Simulation summary

At the DFT-r2SCAN level, CaYAuS3 (#63) shows an electron effective mass of 0.69 electron masses.
According to DFT-r2SCAN, EuLu2O4 (Pnma) has an electron effective mass of 0.75 electron masses.
According to r2SCAN+rVV10, BaZnSnS4 (#43) has an electron effective mass of 0.67 electron masses.
At the r2SCAN+rVV10 level, RbCuPS4 (#140) shows an electron effective mass of 2.40 electron masses.
At the r2SCAN+rVV10 level, C8H4Cu2IN5 (#15) shows an electron effective mass of 10.00 electron masses.
According to r2SCAN+rVV10, Pb2HgCl4 (#12) has an electron effective mass of 0.31 electron masses.
At the r2SCAN+U level, Li3CoMn2O6 (C2) shows an electron effective mass of 10.00 electron masses.
According to r2SCAN+rVV10, C9H8S3 (#19) has an electron effective mass of 2.50 electron masses.